{"compound": "C7H5BrO2", "space_group": "P21/c", "method": "r²SCAN+rVV10", "calculated smallest direct gap [eV]": 2.44}
{"compound": "Se4ThTl4", "space_group": "C2/m", "method": "HSE06", "calculated smallest direct gap [eV]": 2.03, "calculated energy gap including spin-orbit interaction [eV]": 1.62, "calculated direct gap Eg,dir with spin-orbit coupling included [eV]": 1.78}
{"compound": "C10H15Br2Cl3O", "space_group": "P21", "method": "HSE06", "calculated smallest direct gap [eV]": 5.32, "calculated energy gap including spin-orbit interaction [eV]": 5.26}
{"compound": "alpha-cerium disulfide", "method": "HSE06", "calculated smallest direct gap [eV]": 1.68}